* isolated system of one neutral boron atom and one neutral iodine atom, lowest electronic state found, interaction energy divided by the bare nuclear Coulomb repulsion: scalar-relativistic r2SCAN (remark: not checked against measurements) interatomic screening function at 0.5 Å separation 0.0787, interatomic screening function at 0.6 Å separation 0.0551, interatomic screening function at 0.7 Å separation 0.0390, interatomic screening function at 0.8 Å separation 0.0283, interatomic screening function at 0.9 Å separation 0.0210, interatomic screening function at 1 Å separation 0.0156
* isolated system of one neutral potassium atom and one neutral lead atom, lowest electronic state found, interaction energy divided by the bare nuclear Coulomb repulsion: scalar-relativistic r2SCAN (remark: not checked against measurements; lacks spin-orbit coupling, which matters here) interatomic screening function at 1 Å separation 0.00845, interatomic screening function at 1.1 Å separation 0.00629, interatomic screening function at 1.2 Å separation 0.00472, interatomic screening function at 1.3 Å separation 0.00355, interatomic screening function at 1.4 Å separation 0.00266, interatomic screening function at 1.5 Å separation 0.00200
* isolated system of one neutral yttrium atom and one neutral lead atom, lowest electronic state found, interaction energy divided by the bare nuclear Coulomb repulsion: scalar-relativistic r2SCAN (remark: not checked against measurements) interatomic screening function at 0.35 Å separation 0.0820, interatomic screening function at 0.4 Å separation 0.0646, interatomic screening function at 0.45 Å separation 0.0509, interatomic screening function at 0.5 Å separation 0.0405, interatomic screening function at 0.6 Å separation 0.0268, interatomic screening function at 0.7 Å separation 0.0184
* isolated system of one neutral vanadium atom and one neutral iridium atom, lowest electronic state found, interaction energy divided by the bare nuclear Coulomb repulsion: scalar-relativistic r2SCAN (remark: not checked against measurements; r2SCAN's free V atom has a configuration that isn't the lowest in CCSD(T); lacks spin-orbit coupling, which matters here) interatomic screening function at 1.6 Å separation -3.95e-06, interatomic screening function at 1.8 Å separation -0.000254